ωB97M-V//r²SCAN+rVV10 predicts that adsorbed HCHO on alpha-cristobalite SiO2(101), 4.9 single SiOH/nm² (not dissociated, surface concentration 0.61E14 cm-2) (remark: the same calculation in r2SCAN+rVV10 missed its lab check; at best metastable, as a reacted form is lower in r2SCAN+rVV10) has an electronic adsorption energy ΔE_ads, exothermic negative of -0.54 eV.
rev-vdW-DF2 gives CH3CH(CH3)CH3(ads) on TiN(100) with N/Ti termination (remark: this method missed its lab check) an adsorbate binding energy (negative = attractive) of -0.41 eV and a formation energy relative to CH4(g) and H2(g) of 1.49 eV.
rev-vdW-DF2 predicts that Ti(CH3CH(CH3)O)4 adsorbed on Si-terminated C54-TiSi2(111) precovered with 8.8 Si per nm² (slab area 1.82 × 10⁻¹⁴ cm² per cell) (remark: this method missed its lab check on clean surfaces; the search may have missed a lower arrangement of the layer) has an adsorbate binding energy (negative = attractive) of -1.76 eV.
HSE06-D3//r²SCAN+rVV10 predicts that Ti(NMe2)4 adsorbed on hydroxylated hexagonal La2O3(0001), with 10.0 OH per nm² (not dissociated, surface concentration 0.83E14 cm-2) (remark: not checked against measurements; one of several forms of this termination; the surface is metastable, as it has a lower form) has an electronic adsorption energy ΔE_ads, exothermic negative of -1.46 eV.